Computed values

According to r²SCAN, Cr on Ga's site in ZnInGaO4 [R3m] (ordered model, charge +1, 2 unpaired electrons) has an on-site force constant of Cr (softest direction) of 15.3 eV/Å², an on-site force constant of Cr (intermediate direction) of 38.3 eV/Å² and an on-site force constant of Cr (stiffest direction) of 38.3 eV/Å².
According to r2SCAN+rVV10, the reaction Ca-O + H2O → Ca-OH + H-O of one molecule with one Ca-O bond in vitreous CaMgSi<sub>2</sub>O<sub>6</sub> (at one 2.24 Å bond picked for a low transition state, with the attacked Ca bonded to 5 O, and the leaving O to 1 Si, 1 Mg and 1 Ca at angles of 99° and 107° to the bond, with the molecule beside it, before it reacts) (remark: a learned potential made the glass; other bonds change too) has a distance from the attacked Ca to the leaving O of 2.30 Å, a distance from the attacked Ca to the molecule's O of 2.41 Å, a distance from the molecule's O to the transferred H of 1.00 Å and a distance from the leaving O to the transferred H of 1.68 Å.
According to r²SCAN, 3C-SiC (F-43m) with As on 3.7% of the Si sites (1.8×10²¹ cm⁻³) (periodic array of neutral dopants, at the undoped r2SCAN lattice, no spin-orbit coupling) (remark: not checked against measurements) has a band velocity relative to the undoped band's (corrected for the array's band folding, at the Fermi surface) of 0.99, a spectral weight kept by the unfolded band (at the Fermi surface) of 99 %, a share of the band on As (at the Fermi surface) of 4.9 % and a share of the band on the replaced atom before doping (at the Fermi surface) of 2.6 %.
According to r²SCAN, a Ga atom (bonded to 4 O at 1.82 to 1.89 Å) (the highest in coupling of 3 such) in amorphous oxide with a metal composition of In:Ga:Zn = 1:3:2 (defect-free quenched configuration #1) (remark: such values missed their lab check; a learned potential made the glass) has a quadrupole coupling C_Q of ⁷¹Ga of 22.3 MHz and a field-gradient asymmetry η of 0.22.
According to r2SCAN+rVV10, SbI<sub>3</sub> adsorbate on the (101) surface of α-cristobalite SiO<sub>2</sub> with a single silanol coverage of 4.9 per nm² (molecularly adsorbed at 0.61 per nm²) has a net Bader charge on the adsorbate of 0.06 e and a vacuum level shift on adsorption of 0.12 eV.
According to r2SCAN+rVV10, a 3-layer stack of GaSe in AbbA BccB AbbA stacking (atomic planes listed from the bottom, A/B/C for anions and a/b/c for cations) (remark: not checked against measurements) has a mean electrostatic potential at layer 2's atoms minus layer 1's (from the bottom) of -11.8 mV, an electron transfer upward from layer 1 to layer 2 of 0.62 ×10¹² cm⁻², a mean electrostatic potential at layer 3's atoms minus layer 2's (from the bottom) of 11.8 mV and an electron transfer upward from layer 2 to layer 3 of -0.62 ×10¹² cm⁻².
According to HSE, C replacing O in the TaN(001) / a-HfO<sub>2</sub> / TaN(001) stack with 4.8 O atoms per nm² in excess (N = 8.0×10¹³ cm⁻², 2.0 Å from the electrode's outermost plane at interface 1, site with 2 Hf and 1 Ta bonds) (remark: one site in one model) has a number of Bader electrons that the electrode gains from the defect of -0.57 and a Bader charge of the C atom of -1.74 e.
At the r2SCAN+rVV10//rev-vdW-DF2 level, SiH<sub>3</sub>N(CH<sub>3</sub>)<sub>2</sub> adsorbed on C49 TiSi<sub>2</sub>(021) with Si termination (a < c < b setting) (remark: the same calculation in rev-vdW-DF2 missed its lab check; the surface itself rearranges) shows an adsorption energy (negative if bound) of -1.37 eV and a formation energy (against CH4(g), NH3(g), SiH4(g) and H2(g)) of 0.49 eV.
According to optB88-vdW//r2SCAN+rVV10, the reaction HfI4 → HfI3* + I* at a full inhibitor layer of trimethoxy(propyl)silane (bound by Si(nPr)(OMe)3 → SiC6H15O3* + ½ H2; 1.9 per nm²) on clean Ru(0001) (supercell area of 1.57 nm²) (remark: not checked against measurements; other bonds change too; the inhibitors move aside, over an unknown barrier) has a reaction energy (from the separated reactants to the adsorbed products) of -2.85 eV.
At the r²SCAN level, a nearest-neighbor Ga<sub>Si</sub>–V<sub>Si</sub> pair in zinc blende SiGe (ordered-alloy cell, N↑ − N↓ equivalent to 0 μB with defect charge -1 and 1 μB with defect charge -2) (remark: the same atoms are lower as another defect; the spin is unsure; the pair isn't bound at some charges) shows a mass-weighted displacement ΔQ between the charge states (-1/-2) of 1.76 amu^½ Å and a largest displacement of an atom between the charge states (-1/-2) of 0.09 Å.
At the r²SCAN level, a nearest-neighbor F<sub>N</sub>–F<sub>i</sub> pair in wurtzite GaN (net charge +1 e) (remark: such values missed their lab check, which had only other elements) shows an initial-state Ga 2p binding-energy shift from the perfect crystal (one atom 3.8 Å from the defect's centre) of 0.32 eV.
At the TASK on r2SCAN geometries level, Zn-site-doped ZnO (P63mc, [Nb]/([Nb]+[Zn]) = 6.25%, N_Nb = 2.6×10²¹ cm⁻³) (neutral dopants on a regular lattice, r2SCAN cell of the dopant-free crystal, SOC off) (remark: not checked against measurements; one dopant per cell can't show mixed charge states) shows a number of free electrons per dopant of 1.
At the ωB97M-V//ωB97X-D3(BJ) level, the gas-phase dissociative ionization e⁻ + ZnMe(OSiH3) → Zn(OSiH3) + CH3⁺ + 2 e⁻ (remark: not checked against measurements) shows a thermochemical threshold energy at 0 K of 13.05 eV.
At the PBE0-D3(BJ)//ωB97X-D3(BJ) level, the gas-phase electron–HCS collision process yielding the CS⁺ fragment ion, a neutral H atom and 2 free electrons (remark: not checked against measurements) shows a thermochemical threshold energy at 0 K of 13.66 eV.
At the PBE0-D3(BJ)//ωB97X-D3(BJ) level, the gas-phase protolysis MoO2Br2 + HN(CH3)2 → MoO2(N(CH3)2)Br + HBr (remark: the same calculation in ωB97M-V missed its lab check on transition metals' reaction enthalpies) shows a reaction enthalpy at 298 K of 13.1 kJ/mol.
At the PBE0-D3(BJ)//ωB97X-D3(BJ) level, gas-phase negative ion formation via e⁻ + VI<sub>4</sub> → VI<sub>3</sub>⁻ + I (remark: not checked against measurements) shows a thermochemical threshold energy at 0 K of -1.57 eV.
According to HSE, interstitial H in amorphous In-Zn oxide (In:Zn = 2:1) (mean over 9 sites with 3 In around the hydroxyl's O, Fermi level at the conduction band minimum, against ½H2) (remark: a learned potential made the glass; not checked against measurements) has a formation energy (charge +1) of -1.23 eV.
At the B3LYP-D4/C-PCM level, the first transition state in the aqueous cleavage of the Ge-N bond of Ge(OH)3-NHGe(OH)3 (a cluster model of the oxidised surface of a nitride of Ge) by water (3 further explicit waters, in pure water, associative path; at this point: Ge-O forms) shows a Ge-N distance (bond to the leaving group) of 1.942 Å, a magnitude of the imaginary frequency of 62 cm-1, a Ge-O distance (forming bond) of 2.835 Å and an angle between the forming bond and the bond to the leaving group of 163 degrees.
At the DD-PBE0 on HSE06 geometries level, a V<sub>N</sub> center in wurtzite AlN [No. 186] (charge +2, spin 1/2, about C3v symmetry, nucleus: N with 4 Al at 1.84 to 1.91 Å, 1.84 Å from the atom with the most spin, mean of 3 alike) shows an isotropic ¹⁴N hyperfine coupling a of 5.20 MHz, an axial ¹⁴N hyperfine coupling b (A∥ = a + 2b) of 1.69 MHz, a quadrupole coupling eQVzz/h of ¹⁴N of 0.46 MHz and a net spin on the atom (in its Voronoi cell) of 0.031 electrons.
According to r2SCAN ΔSCF on r2SCAN+rVV10 geometries, a surface Si atom (bonded to H, 4 Ni and Si; 0.1 Å below the adsorbate-free surface's top heavy atom) beside intact adsorbed SiH3Cl on pristine NiSi(010) in the Pnma setting with b as the smallest lattice parameter (surface concentration Γ = 0.89 nm⁻²) (remark: its lab check passed, but had no case like this; the thin slab distorts; the surface is metastable, as it has a lower form; partly dissociated, with a bond stretched by over 18%; at best metastable, as a reacted form is lower) has a core-level Si 2p3/2 binding energy (from the Fermi level, calibrated to one measured line) of 99.60 eV, a core-level Si 2p3/2 binding-energy shift (relative to the substrate's own line) of 0.03 eV, an initial-state part of the Si 2p3/2 shift (relative to the substrate's own line) of 0.05 eV and a final-state (screening) part of the Si 2p3/2 shift (relative to the substrate's own line) of -0.02 eV.
According to transition-state theory on optB88-vdW//r2SCAN+rVV10, WCl5 adsorbed on a full inhibitor layer of acetylacetone (enol) (bound by Hacac + OH* → C5H7O2* + H2O; 3.6 per nm²) on non-crystalline Al<sub>2</sub>O<sub>3</sub> with 7.2 surface OH groups per square nanometer (supercell area of 1.11 nm²) (remark: not checked against measurements; one patch of a glass that a learned potential made; the slab has a lower form; with estimated vibrations) has a Arrhenius activation energy of molecular desorption (400 °C) of 0.76 eV, a log10 of the rate constant of molecular desorption in s⁻¹ (250 °C) of 9.3, a log10 of the rate constant of molecular desorption in s⁻¹ (400 °C) of 11.0 and a log10 of the rate constant of molecular desorption in s⁻¹ (550 °C) of 12.0.
According to PBE0-D3(BJ)/SMD//B3LYP-D4, the aqueous reaction H3PO4 + H8O13Si8 (SMILES O[Si]12O[SiH]3O[SiH]4O[SiH]5O[SiH](O3)O[SiH](O[SiH](O5)O[SiH](O4)O1)O2) → H11O17PSi8 (SMILES O=P(O)(O)O[Si]1(O)O[SiH]2O[SiH]3O[SiH](O)O[SiH]4O[SiH](O3)O[SiH](O2)O[SiH](O4)O1) (1 M undissociated species in pure water, implicit solvent only) (remark: checked against only a few measurements) has a Gibbs energy of reaction at 25 °C of 20.6 kJ/mol.
At the r2SCAN+rVV10 level, a substrate-free HfO<sub>2</sub> film 6 cation layers thick, cut parallel to the (-111) plane of the monoclinic P21/c crystal (clean surfaces, 1 Ca substituting for Hf and 1 O vacancy per 44 Å² cell, dopants in the surface cation layer) (remark: not checked against measurements) shows a solution energy (taking up rock-salt CaO and giving off monoclinic HfO2) of -0.642 eV per Ca and a change on doping in the vacuum-level step (face near the dopants minus far face) of -0.91 eV.
At the a collision-limit estimate on r2SCAN-D4//PBE0-D3(BJ) level, the gas-phase reaction Fe(triaz)3 → Fe(triaz)2 + triaz (triaz: 1,3-diisopropyltriazenido) (remark: not checked against measurements; the functionals disagree widely; a ground state's spin is unsure) shows a log10 of an upper bound on the high-pressure rate constant in s⁻¹ (200 °C) of 0.4, a log10 of an upper bound on the high-pressure rate constant in s⁻¹ (300 °C) of 4.7 and a log10 of an upper bound on the high-pressure rate constant in s⁻¹ (400 °C) of 7.8.
According to r²SCAN, an O atom (bonded to 4 In; 3.65 Å from the defect) at interstitial H (charge +1; as a hydroxyl; nearest metals In at 2.4 Å, In at 2.5 Å, In at 2.6 Å, In at 2.8 Å and In at 3.3 Å) in amorphous In-Zn oxide (In:Zn = 5:1) (remark: not checked against measurements; a learned potential made the glass; without the cell's charged background, about 0.2 eV higher per unit of positive charge; with the core hole its sign may differ) has an initial-state O 1s binding-energy shift (relative to its element's mean in the defect-free film) of 0.13 eV and an initial-state O 1s binding-energy shift (relative to the same atom without the defect) of 0.07 eV.
At the HSE06 on r2SCAN geometries level, an O atom (bonded to 4 In; 3.36 Å from the defect) at interstitial H (charge +1; as a hydroxyl; nearest metals Zn at 2.3 Å, In at 2.6 Å, In at 2.7 Å, In at 2.7 Å and Zn at 3.0 Å) in amorphous In-Ga-Zn oxide (In:Ga:Zn = 5:1:3) (remark: such values missed their lab check; a learned potential made the glass) shows a quadrupole coupling C_Q of ¹⁷O of -1.78 MHz.
At the PBEsol on r2SCAN+rVV10 geometries level, a freestanding Hf<sub>0.5</sub>Zr<sub>0.5</sub>O<sub>2</sub> membrane with (112) faces and 8 cation layers, derived from the tetragonal P42/nmc polymorph (top and bottom each with 3 NH instead of O per 37 Å² cell, alternating atomic layers of Hf and Zr, (hkl) in the 3.6 × 3.6 × 5.2 Å setting) (remark: not checked against measurements) shows a surface energy (mean of both faces, relative to the crystal and free NH3 and H2O at 0 K) of 2.63 J/m2, an energy relative to the bulk monoclinic (P21/c) phase and free NH3 and H2O at 0 K of 857.8 meV per cation and an energy of the crystal that it was cut from relative to the bulk monoclinic (P21/c) phase of 106.6 meV per cation.
According to RPBE//rev-vdW-DF2, the reaction Al(Me-amd)(CH3)2* → Al(Me-amd)(CH3)* + CH3* on Rh(111) (Me-amd: N,N'-dimethylacetamidinate) has an activation barrier from the adsorbed reactant of 0.43 eV and an energy of the transition state relative to the gas-phase reactant of 0.31 eV.
According to dielectric-dependent range-separated hybrid r2SCAN, free-standing monolayer 2H-MoTe<sub>2</sub> with N replacing Te next to a vacancy of Te in the opposite Te plane (remark: such values missed their lab check) has a transition level above valence band (+1/0) of 0.67 eV, a transition level below conduction band (+1/0) of 1.23 eV, a transition level relative to the vacuum level (+1/0) of -4.73 eV, a transition level above valence band (0/-1) of 1.28 eV, a transition level below conduction band (0/-1) of 0.62 eV and a transition level relative to the vacuum level (0/-1) of -4.12 eV.
According to CCSD(T)//PBE0-D3(BJ), the gas-phase reaction [ZnH(OiPr)]2 → 2 ZnH(OiPr) (remark: not checked against measurements) has a dissociation enthalpy at 298 K of 184.8 kJ/mol.
According to PBEsol on HSE06 geometries, a nearest-neighbor V<sub>Si</sub>–O<sub>i</sub> pair in 4H-SiC [No. 186] (4H polytype, charge -1, spin 1/2, on the hexagonal site of Si, about Cs symmetry, nucleus: Si with 4 C at 1.87 to 1.90 Å, 4.56 Å from the atom with the most spin, mean of 2 alike) (remark: the isotropic part lacks core polarization) has an isotropic ²⁹Si hyperfine coupling a of -10.5 MHz and an axial ²⁹Si hyperfine coupling b (A∥ = a + 2b) of -1.23 MHz.
At the PBEsol on r2SCAN+rVV10 geometries level, a substrate-free ZrO<sub>2</sub> film 6 cation layers thick, cut parallel to the (100) plane of the monoclinic P21/c crystal (uncapped, biaxial strain: -3%) (remark: not checked against measurements) shows a surface energy (mean of both faces, relative to the equally strained crystal) of 1.69 J/m2, an energy relative to the bulk monoclinic (P21/c) phase without strain of 522.1 meV per cation, an energy of the equally strained crystal that it was cut from relative to the bulk monoclinic (P21/c) phase without strain of 62.9 meV per cation and a magnitude of the difference between its faces' vacuum levels of 0.00 eV.